Computed values

When the process e⁻ + RuBr(CO)3 → RuBr(CO)2⁻ + CO (DEA, gas phase) is calculated with B2GP-PLYP-D3(BJ)//ωB97X-D3(BJ) (remark: not checked against measurements), the 0 K thermochemical limit for the reaction is -1.86 eV. We ran BEEF-vdW on rescaled rev-vdW-DF2 geometries on one tungsten atom incorporated on the nickel sublattice of NiSi at 5.0 Å below the Ni/Si-terminated (010) face (unit cell with b < a < c) (remark: the same calculation in rev-vdW-DF2 missed its lab check on pure metals) and found that its W-on-Ni substitutional formation energy E_form with chemical potentials from the elemental solids (Ni ferromagnetic) is 2.08 eV. We ran scalar-relativistic r2SCAN on an isolated pair of neutral Ta and Au atoms (lowest electronic state found, spin-unrestricted) and found that its ⟨S²⟩ at 1 Å is 6.01, its ⟨S²⟩ at 1.1 Å is 6.01, its ⟨S²⟩ at 1.2 Å is 6.01, its ⟨S²⟩ at 1.3 Å is 6.01, its ⟨S²⟩ at 1.4 Å is 6.01 and its ⟨S²⟩ at 1.5 Å is 6.01. We ran HSE06 on r2SCAN geometries on an In atom (bonded to 5 O; to 6 O without the defect; 2.62 Å from the defect) at an O vacancy holding two H (charge +2; as one H on metal and a hydroxyl; the missing O was bonded to 2 In and 2 Zn; nearest metals Zn at 1.8 Å, Zn at 2.3 Å, In at 2.5 Å, In at 2.6 Å and Zn at 2.8 Å) in amorphous indium zinc oxide with an atomic In:Zn ratio of 1:3 (remark: such values missed their lab check, which had only other elements; a learned potential made the glass) and found that its C_Q(¹¹⁵In) is 369 MHz.